compound, system, theory, remark, result
a-InGaZnO₄, "O atom (neighbours Ga at 1.85 Å (which has 4 O), Zn at 2.05 Å (5 O), In at 2.16 Å (5 O), Zn at 2.23 Å (4 O)), pristine, quenched model 4, 1 eV broadening, energies calibrated against the measured ZnO peak", r²SCAN with a full core hole, not checked against measurements; a learned potential made the glass, O K-edge σ_abs at peak 1 of 2 1.32 Mb; X-ray absorption cross-section σ at the 2nd of 2 O K-edge peaks 0.48 Mb
a-In-Ga-O (cation ratio In:Ga = 1:1), "O atom (neighbours Ga at 1.88 Å (which has 4 O), Ga at 1.93 Å (5 O), Ga at 1.98 Å (5 O)), pristine, quenched model 2, 1 eV broadening, energies calibrated against the measured ZnO peak", r²SCAN with a full core hole, not checked against measurements; a learned potential made the glass, O K-edge σ_abs at peak 1 of 2 1.21 Mb; X-ray absorption cross-section σ at the 2nd of 2 O K-edge peaks 1.04 Mb
amorphous phase of In-Ga-Zn-O with 4:2:3 cation stoichiometry, "O atom (neighbours In at 2.12 Å (which has 6 O), In at 2.14 Å (5 O), In at 2.20 Å (6 O), Zn at 2.26 Å (5 O)), pristine, quenched model 4, 1 eV broadening, energies calibrated against the measured ZnO peak", r²SCAN with a full core hole, not checked against measurements; a learned potential made the glass, O K-edge σ_abs at peak 1 of 2 1.01 Mb; X-ray absorption cross-section σ at the 2nd of 2 O K-edge peaks 0.79 Mb
amorphous In-Ga-Zn oxide (In:Ga:Zn = 5:1:3), "O atom (neighbours Zn at 1.91 Å (which has 4 O), In at 2.10 Å (5 O), Zn at 2.19 Å (5 O), In at 2.34 Å (6 O)), defect-free, quenched sample 4, 1 eV broadening, energy scale calibrated to ZnO's measured peak", LAK with a full core hole on r²SCAN geometries, not checked against measurements; a learned potential made the glass, O K-edge σ_abs at peak 1 of 4 0.87 Mb; X-ray absorption cross-section σ at the 2nd of 4 O K-edge peaks 0.64 Mb; O K-edge absorption cross section at the 3rd of 4 peaks 0.54 Mb; maximum cross-section of the 4th of 4 peaks in the O K-edge absorption spectrum 0.48 Mb